Calculated properties

Q: What does MACE-MPA-0 (machine-learned potential) give for TiVMn2S8 (P1) (remark: doubtful: it includes the strain energy of another functional's geometry)?
A: The total energy with respect to the P-1 configuration with 67% unlike-atom pairs is -10.72 meV per atom.